| Formula | System | Theory | Remark | Result |
|---|---|---|---|---|
| NiAs/InAlAs2(110) contact | - | r²SCAN | - | interface energy 0.89 J/m² |
| TaB2/AlN(000-1) contact | - | r²SCAN | - | interface energy 1.53 J/m² |
| Al(111)–ML PdS2 interface | - | r²SCAN+rVV10 with HSE06 band edges | the sheet didn't stay whole; this method failed a lab check: a barrier's change between two contacts, against spectra | n-type barrier height 0.762 eV; p-type barrier height 1.475 eV |
| I4/mmm Rb2CaH4(001)/Cm B4C(010) interface | - | r²SCAN+rVV10 with HSE06 band edges | - | valence-band edge of Rb2CaH4 above that of B4C -1.55 eV; conduction-band edge of Rb2CaH4 above that of B4C -0.91 eV |
| I4/m Nb5Te4(110) on Fm-3m LaN(100) | - | r²SCAN+rVV10 | this method failed a lab check: work of separation | W_sep 0.93 J/m² |
| interface between crystalline AuNb and a-Al2O3, with 4.5 interfacial O atoms per nm² | - | r²SCAN | a learned potential made the glass | work function of the separated electrode 4.986 eV; unrelaxed work of separation 2.462 J/m² |
| NbB2 on ZnSe(001) | - | r²SCAN | - | interface energy 1.16 J/m² |
| substitutional Ga on the Si site at the TiSi(111)/Si(001) interface | 1.12·10¹⁴ at./cm² | HSE | an idealized interface; the same calculation in r2SCAN failed its lab check | E(Si site, interior of Si) − E(main interface site) 1.13 eV; relative energy (Si site in the 3rd Si atomic layer vs. main interface site) 0.42 eV; energy change on moving the impurity from the main interface site to a substitutional site in the first silicon atomic layer 0.00 eV; dopant energy on the Si sublattice deep inside TiSi, relative to the primary interface site 0.77 eV |
| Pmn2_1 Cu2CdSiS4(010) covered by Fm-3m Ag(110) | - | r²SCAN+rVV10 | - | shortest film–substrate distance 2.57 Å; interface dipole (ID) -0.38 eV |
| Sc/Ge(111) contact | - | r²SCAN with HSE06 band edges | - | n-type barrier height 0.32 eV; p-type barrier height 0.33 eV |
| TiOs on 3C-SiC(001) | - | r²SCAN | - | interface energy 2.03 J/m² |
| interface between crystalline AgIr and a-HfSiO4, with 2 interfacial O atoms per nm² | - | r²SCAN | a learned potential made the glass | work function of the separated electrode 4.927 eV; unrelaxed work of separation 1.128 J/m² |